First-principles data

Ga2Si2O7 (P21/c, no. 14) by r2SCAN meta-GGA -> bulk modulus 130 GPa
Mn2P4O13 (P21/c, no. 14) by r²SCAN+U -> magnetic moment 0.0 μB/atom
YMn2Si2 (I4/mmm, no. 139) by r2SCAN meta-GGA -> bulk modulus 128 GPa
Ni3(PO4)(P2O7) (P21/c, no. 14) by r²SCAN+U -> largest atomic moment 1.73 μB, magnetisation 0.00 T, lead of parallel spins over the best other order -5 meV per magnetic atom